Calculated properties

formula  space group  system  theory  change in total magnetization of the cell upon insertion of one Cd atom [μB]
AgIn₃P₂Te₂  No. 115  Cd at an interstitial site  r²SCAN+rVV10  0.00
Ca₃Pd₄Bi₈  No. 55  Cd at an interstitial site  r²SCAN+rVV10  0.00